| Compound | Symmetry | Case | lab value | Theory | Remark | Result |
|---|---|---|---|---|---|---|
| SiGe | P-6m2 | +1.5% biaxial strain in the (10-10) plane, other dimensions held | - | HSE | - | calculated direct gap E_g,dir 1.360 eV; ΔE vs. the undeformed cell 6.099 meV/atom; mean biaxial stress (tension positive) 3.087 GPa |
| MnNa2SiSe4 | P-4 | biaxial ε_∥ = +1%, (100) plane | - | evGW0@r2SCAN | - | calculated direct gap E_g,dir 3.354 eV |
| Na2H4ScO4Cl | P4/nmm | lattice fixed to that of Na2H4AlO4Cl | - | EV93 | - | calculated direct gap E_g,dir 5.605 eV |
| Zn2OCl2 | Fddd | +0.5% uniaxial strain along [001] | - | r2SCAN0 | - | calculated direct gap E_g,dir 5.070 eV |
| HgCl2 | Pnma | - | band gap = 4.4 eV | HSE06+D3 | - | calculated direct gap E_g,dir 4.341 eV |
| SnGe2SeTe2 | I4/mmm | - | - | B3LYP | doubtful | calculated direct gap E_g,dir 0.896 eV |
| SrSb2O4 | R-3m | - | - | rev-vdW-DF2 | - | calculated direct gap E_g,dir 2.464 eV |
| Ba2Cs2STe2 | C2/m | lattice fixed to that of Cs2Pb2STe2 | - | HSE | - | calculated direct gap E_g,dir 3.080 eV; directional harmonic mean hole mass ⟨1/m_h*⟩⁻¹ 1.793 m_e |
| CaRb2Se2O8 | R-3m | - | - | GW (G₀W₀@HSE06) | - | calculated direct gap E_g,dir 7.711 eV |
| C7H3ClN2O2 | P-1 | +1.5% biaxial strain in the (001) plane | - | HSE06+D3 | - | calculated direct gap E_g,dir 3.909 eV; directional harmonic mean hole mass ⟨1/m_h*⟩⁻¹ 3.299 m_e; ΔE vs. the undeformed cell 0.205 meV/atom; mean biaxial stress (tension positive) 0.216 GPa |
| ZrLi2Br6 | P-31m | - | - | HSE06+D3(BJ) | - | calculated direct gap E_g,dir 3.870 eV; directional harmonic mean hole mass ⟨1/m_h*⟩⁻¹ 0.921 m_e |
| Ga2Al2BaO7 | P63/m | under 6 GPa pressure | - | HSE | - | calculated direct gap E_g,dir 6.093 eV; directional harmonic mean hole mass ⟨1/m_h*⟩⁻¹ 2.103 m_e |
| PdBaS3 | P63/mmc | - | - | PBE0+SOC | - | calculated direct gap E_g,dir 1.715 eV |
| HfSiO4 | I41/amd | +0.5% uniaxial strain parallel to [001] | - | HSE | - | calculated direct gap E_g,dir 7.648 eV; ΔE vs. the undeformed cell 0.309 meV/atom; uniaxial tensile stress (negative in compression) 2.057 GPa |
| InAlMgSiO6 | R3 | - | - | PBE0 | - | calculated direct gap E_g,dir 6.335 eV |
| C11H17NO3 | P1 | -1.5% uniaxial strain parallel to [001] | - | HSE06+D3(BJ) | - | calculated direct gap E_g,dir 5.652 eV |